DFT results

According to DFT (r2SCAN), CaCrO6Te [#163] (start: r²SCAN) has an E_g (r2SCAN starting point of G0W0) of 0.86 eV.